Al_4 cluster adsorbed on Ag(111) (unreacted with the surface) was studied in RPBE (remark: the same calculation in r2SCAN+rVV10 missed its lab check), where its energy of the heaped or upright form less the flat-lying form equals 0.44 eV. Within HSE06, Ge on In's site next to N on O's site in bixbyite In2O3 in Ia-3 (charge +1, spin 1/2, on the In site with 6 O at a mean 2.18 Å, about C1 symmetry, nucleus: In with 6 O at 2.12 to 2.29 Å, 4.06 Å from the atom with the most spin) (remark: this charge is never the stable one) is found to have a ∫(ρ↑ − ρ↓) dV over the atom's Voronoi cell of -0.001 electrons. Within r2SCAN+rVV10, the reaction Hf-O + H2 → Hf-H + H-O of one molecule with one Hf-O bond in non-crystalline HfO2 (single site chosen for a low-energy product: bond length 1.91 Å, Hf under attack with 6 O neighbors, departing O with 2 Hf neighbors and a bond angle of 140°) (remark: barely checked against measurements; a learned potential made the glass; other bonds change too; probably about 0.2 eV too low, to judge by coupled cluster on molecules; the search is unsure in glasses with a metal; the attacked bond doesn't fully break) is found to have a transition-state energy relative to the gas-phase molecule and pristine glass of 1.69 eV. Within ωB97M-V//ωB97X-D3(BJ), gaseous SnF3(py) (name: trifluoro(pyridine)tin) (remark: not checked against measurements) is found to have an adiabatic EA (anion relaxes to weakly associated fragments) of 3.59 eV. Rh_5 cluster adsorbed on Ir(111) (lowest in energy among the heaped or upright isomers) was studied in r2SCAN+rVV10, where its closest Rh···Rh contact within the cluster equals 2.54 Å, its shortest bond length to surface Ir equals 2.50 Å, its Bader charge transfer from the cluster to the support (positive when the cluster loses electrons) equals 0.34 e, its m_s of the cluster (Hirshfeld, net) equals 4.1 μB and its adhesion energy relative to the free cluster frozen in its supported geometry (positive = bound) equals 12.06 eV. Within transition-state theory on rev-vdW-DF2//r2SCAN+rVV10, the reaction HfI4 → HfI3* + I* at a full inhibitor layer of acetic acid (bound by AcOH → C2H3O2* + ½ H2; 7.6 per nm²), less one molecule per cell, on bare (0001) face of ruthenium (at a gas pressure of 10 Pa, in a 1.57 nm² simulation cell) (remark: not checked against measurements; from a constrained structure, not a true saddle; the top may be a constrained point on the way into the layer; with estimated vibrations) is found to have a log₁₀ of the net reaction rate per surface site (s⁻¹) at 150 °C, side reactions ignored of -5.9, a log₁₀ of the net reaction rate per surface site (s⁻¹) at 250 °C, side reactions ignored of -4.9 and a log₁₀ of the net reaction rate per surface site (s⁻¹) at 350 °C, side reactions ignored of -4.2. Ruddlesden-Popper Sr2TiO4 with 1 Sn for Ti in 4 formula units (stress-free, space group P4/m, the ideal Ruddlesden-Popper cell's axes a ≤ b) was studied in PBEsol (remark: not checked against measurements), where its cell parameter a equals 3.908 Å, its b equals 3.908 Å, its cell length c equals 12.565 Å, its unit-cell volume per formula unit (V/Z) equals 95.96 Å³ and its mean angle subtended at a shared anion by adjacent octahedral cations equals 174.2 degrees. Within ωB97M-V//ωB97X-D3(BJ), gaseous Sn(CH2Ph)Cl3 (name: (benzyl)trichlorotin) is found to have a weight of C-centered 2p orbitals in the vertical-ionization hole orbital of 88 %, a weight of Cl-centered 3p orbitals in the vertical-ionization hole orbital of 5 % and a r.m.s. radius of the orbital that loses an electron on vertical ionisation of 2.3 Å. Within r2SCAN, a Cu dopant on a Ru site in cubic RuAl in Pm-3m is found to have a relaxation volume in a 216-site supercell of -0.8 Å³, a nearest defect atom–Al distance of 2.64 Å and a Bader charge of the Cu defect atom of -0.71 e. the reactant complex of the gas-phase protolysis Rh(C2H4)2Cp + HCl → Rh(C2H4)2Cl + CpH (singlet) was studied in PBE0-D3(BJ)//ωB97X-D3(BJ) (remark: not checked against measurements), where its H − H(separated reactants) at 298 K equals -31.9 kJ/mol. Within HSE06 on r2SCAN+rVV10 geometries, Zr_Al at the 180° (10-10) domain wall in wurtzite AlN (IDB*-type inversion domain wall (zigzag), defect in the +1 charge state, areal defect density 1/93 Å⁻²) (remark: not checked against measurements; uncorrected for its images' field, which can attract the wall) is found to have an E_b to the domain wall (positive if attractive) of 0.028 eV and an abs(E_domain 1 − E_domain 2) of the defect of 0.000 eV. An In atom (neighbours O at 2.06, 2.10 and 2.16 Å; nearest metal In at 3.28 Å; 2.38 Å from the defect) with the most spin in its sphere at an O vacancy (charge +1; the missing O was bonded to 3 In and 1 Ga; nearest metals Ga at 2.2 Å, In at 2.3 Å, In at 2.4 Å, In at 2.8 Å and In at 3.0 Å) in low-density amorphous InGaZnO4 (5.53 g/cm³) was studied in r2SCAN (remark: a learned potential made the glass; this form is never the stable one in HSE06), where its s-projected atomic spin population (PAW sphere) equals 0.165 electrons, its α minus β p-electron population in the atom's PAW sphere equals 0.103 electrons and its d-projected spin population within the atomic PAW sphere equals -0.006 electrons. Within r2SCAN, a Mn dopant on a Ni site in B2 NiAl in Pm-3m (remark: not checked against measurements) is found to have a V_rel of 4.8 Å³, a local magnetic moment on the solute atom of 3.2 μB, a defect-induced change in total magnetic moment of 3.8 μB, a strain derivative of the formation energy under tensile biaxial strain in the (001) plane of -38 meV/% and a strain derivative of the defect formation energy under uniaxial tension along [100] of -12 meV/%. Within rev-vdW-DF2, the dissociation step *AlH(CH3)F → *AlHF + *CH3 on the (110) facet of IrAl terminated by both Al and Ir is found to have an Al-C separation at the saddle point for the dissociating bond of 2.68 Å, a ν_imag of the transition state (magnitude, slab frozen) of 185 1/cm, a Bader charge on the adsorbate in the transition state (net) of 0.39 e and a ZPE(TS) − ZPE(reactant state) of -0.04 eV. Within DD-PBE0 on HSE06 geometries, a complex of a C dopant on an O site and interstitial H in monoclinic ZrO2 in P2_1/c (charge 0, spin 1/2, on the O site with 3 Zr at a mean 2.09 Å, about C1 symmetry, nucleus: Zr with 6 O at 2.10 to 2.24 Å, 1 C at 2.21 Å and 1 H at 2.25 Å, 2.21 Å from the atom with the most spin) (remark: this charge is never the stable one) is found to have a ∫(ρ↑ − ρ↓) dV over the atom's Voronoi cell of 0.015 electrons. Within r2SCAN, substitutional P on a threefold-coordinated Ge site with three Ge neighbors near the Al2O3/Ge(001) interface (d = 0.5 Å into Ge, interface 2: lower Ge(001)/Al2O3) (remark: one site in one model; shallow levels aren't counted) is found to have an equilibrium charge state for any Fermi level position in the Ge gap of 0.00 e. Within r2SCAN on r2SCAN+rVV10 geometries, a surface Si atom (bonded to 3 Ge, and to O of the adsorbate; 1.2 Å below the adsorbate-free surface's top heavy atom) beside reacted O3 (split into O (on Si) and O2 (on Ge and Si)) on Si0.5Ge0.5(100)-2×1 with 1 ML of H (one on every dimer atom) (adsorbed at a surface density of 0.82 × 10¹⁴ per cm²) (remark: one random arrangement of the alloy; other products may be lower) is found to have a Bader atomic charge q(Si) in the electronic ground state of 1.15 e and a Bader charge of Si with the core hole (hole charge included) of 0.41 e. antipolar o-HfO2 (Pbca) with 18.8% Dy cation substitution compensated by 4.69% vacancies on the O sublattice (fully relaxed Hf26Dy6O61 supercell, one special quasi-random structure) was studied in PBEsol (remark: not checked against measurements; a more distorted form of the stress-free antipolar phase is lower), where its shortest pseudocubic lattice parameter equals 5.072 Å, its middle pseudocubic lattice parameter equals 5.120 Å and its longest edge of the pseudocubic cell equals 5.242 Å. Within DD-PBE0, a substitutional nitrogen impurity (N_O) in an amorphous oxide of In and Zn in the atomic ratio 1:3 (site: O, original bond lengths: O–Zn 1.92 and 2.15 Å, O–In 2.17 and 2.43 Å) (remark: a learned potential made the glass; not checked against measurements, and a related check on crystals missed; one site in one model; includes a lasting rearrangement of the glass) is found to have an E_CBM - E(-/+) of 1.07 eV and an E(-/+) - E_VBM of 1.71 eV. Within RPBE//r2SCAN+rVV10, the reaction Al* + 3 F* + C2H6(g) → Al vacancy + AlF2(C2H5)(g) + HF(g) at a top Al atom (originally bonded to 3 O and 3 F) on fluorinated α-Al2O3(0001), with 15.3 F per nm² (1.37 nm² cell) (remark: r2SCAN+rVV10 missed its lab check on which materials etch) is found to have an overall reaction energy per atom removed of 4.19 eV. near-interfacial V_O in model 2 of an amorphous SiO2/InGaZnO4 bilayer, both layers amorphous (0.5 Å from interface 2 in a-SiO2, coordinated by 1 Si and 2 Zn) was studied in HSE06 (remark: one site in one model), where its net spin polarization N↑ − N↓ in charge state +2 equals 0.00 μB and its R_min(Zn-Zn) across the vacancy (charge +2) equals 3.52 Å. orthorhombic LuGe2 in Cmcm (monocrystalline with (101) top facet, current flow in the plane of that facet and normal to [10-1], zero surface specularity) was studied in r2SCAN + a Boltzmann size-effect model (remark: not checked against measurements; its bulk resistivity comes from a calculation that missed its lab check), where its 295 K resistivity of a square nanowire, 5 nm × 5 nm cross-section equals 100 μΩ cm, its 295 K resistivity of a square nanowire, 10 nm × 10 nm cross-section equals 72.2 μΩ cm and its 295 K resistivity of a square nanowire, 20 nm × 20 nm cross-section equals 58.5 μΩ cm. gaseous PbMe was studied in PBE0-D3(BJ) (remark: spin-orbit coupling is treated only roughly), where its dipole moment of the molecule, μ equals 0.21 D, its E(HOMO) equals -4.40 eV, its computed frontier orbital energy gap equals 1.77 eV, its ZPVE equals 87.6 kJ/mol, its standard entropy S° at 298 K equals 272 J/(mol K) and its strongest IR band position (harmonic) equals 438 1/cm. An Os dopant on a Mg site in cubic MgO in Fm-3m (lowest-energy configuration for each charge state) was studied in DD-r2SCAN (remark: not checked against measurements), where its ΔV_rel (q = +1, E_F = E_V) equals 2.6 Å³ and its Ω_rel for q = +1 with E_F at the conduction-band minimum equals 13.0 Å³. Within PBEsol, P21/c HfO2 with 12.5% of the cations replaced by Al, charge-balanced by O vacancies at 3.12% site concentration (lattice-matched to the polar phase's (001) plane under -2% biaxial strain, own minimum-energy orientation, cation disorder from a single Hf28Al4O62 SQS) (remark: not checked against measurements) is found to have a shortest pseudocubic lattice parameter of 4.877 Å, a middle pseudocubic lattice parameter of 5.139 Å and a longest edge of the pseudocubic cell of 5.260 Å. The reaction Ru(tmm)(CO)3 → C7H5O3Ru* + H* (by C-H scission; Ru(tmm)(CO)3 = tricarbonyl(trimethylenemethane)ruthenium) on bare (111) face of platinum (supercell area of 1.07 nm²) was studied in RPBE//r2SCAN+rVV10 (remark: r2SCAN+rVV10 missed its lab check on barriers; its electronic state is in doubt; the adsorbed molecule has a nearly broken bond), where its E_a from the adsorbed state equals 1.15 eV. Within LAK + defect scattering theory, a P dopant on a Pt site in orthorhombic PtSi in Pnma (remark: not checked against measurements; the crystal distorts easily, so it may depend on the cell) is found to have an isotropic average of the dilute-limit defect resistivity per at.% of 42.9 μΩ cm per at.%. Within r2SCAN+rVV10, tetrakis(dimethylamido)hafnium adsorbed on a full inhibitor layer of trimethoxy(phenyl)silane (bound by SiPh(OMe)3 + H* → SiC8H11O2* + CH4O; 2.1 per nm²), less one molecule per cell, on OH-terminated amorphous SiO2 (4.1 OH nm⁻²) (supercell area of 1.45 nm²) (remark: not checked against measurements; one patch of a glass that a learned potential made; the reference layer relaxed to a lower form; the slab has a lower form) is found to have a molecular E_ads, negative for exothermic adsorption of -1.01 eV. Within r2SCAN+rVV10, a restructured, fluorinated β-Ga2O3(010) surface bearing terminal and bridging fluorine, after uptake of 2.9 HF molecules per nm² (cell area 1.37 nm²) (remark: a rebuilt layer, which a real surface needn't reach; from a provisional projection) is found to have an average ICOHP of intact back bonds to F and O before modification, for surface Ga that bonds to 1 added F of -4.30 eV and a modified-surface average ICOHP of uncleaved back bonds to fluorine and oxygen, for surface gallium bound to 1 of the introduced fluorine atoms of -4.39 eV. dissociative electron attachment to gas-phase ReI4 yielding I⁻ and ReI3 was studied in ωB97M-V//ωB97X-D3(BJ) (remark: not checked against measurements), where its 0 K thermochemical threshold energy equals -0.98 eV. Within RPBE//rev-vdW-DF2, CH2C* on Al/Rh-terminated RhAl(110) (remark: the same calculation in rev-vdW-DF2 missed its lab check) is found to have a formation energy ΔE_f with respect to gaseous CH4 and H2 of 3.36 eV. Hf0.25Zr0.75O2:Ca (Pca2₁, 3.12% cation-site substitution, 1.56% of O sites vacant for charge balance) (fully relaxed Zr24Hf7CaO63 supercell, one special quasi-random structure) was studied in LDA, where its mean static relative permittivity at constant strain equals 23.9, its clamped static relative permittivity along a (long axis) equals 20.6, its ε_22^S (static) equals 25.4 and its polar-axis (c) static dielectric constant, strain-clamped equals 25.7.